First-principles data

Crystal, Symmetry, System, Method, Remark, Result
BaScZn₂, P4/mmm, -, r2SCAN-L, doubtful: it includes the strain energy of another functional's geometry, ΔH_f -0.22 eV atom⁻¹
TiGe, Cmcm, "(001) surface, 12.8 Å thick film", r2SCAN, -, DOS within ~0.2 eV of E_F 0.468 states/eV per atom
YB, R-3m, "Ga substituting for B, 1 in 14", r2SCAN, -, unit-cell parameter a 3.405 Å; c-axis length 21.29 Å; average nearest-neighbor distance at the 3-coordinate dopant site 2.174 Å; relative variation of the volume per atom 3.386 %
In₃AlP₄, I-42m, "Pb replacing In (Pb_In) (site 1 of 2), 1 out of 12", PBEsol, -, substitution energy E_sub 1.49 eV
ScInGa₂O₆, Imm2, -, r2SCAN+D3(BJ), doubtful: it includes the strain energy of another functional's geometry, ΔH_mix relative to InGaO₃ (P63/mmc) and ScGaO₃ (P63/mmc) 15.66 meV atom⁻¹
Cs₂TlMnCl₆, -, "slab model of the (110) surface, ~8 Å thick, indexed on the ordered crystal's axes", PBEsol+DMFT, -, maximum long-time d-shell magnetic moment in the paramagnetic phase 4.042 μB; maximum instantaneous local moment of a d shell 4.130 μB
platinum digermanide, Pnnm, "(110) surface, 4.2 Å thick film", WC, -, DOS within ~0.4 eV of E_F 0.766 states/eV per atom
Sc4Ru2GaSn, R-3m, "neutral Sn vacancy, 32-atom cell", r2SCAN+SOC, -, DOS within ~0.4 eV of E_F 0.499 states/eV per atom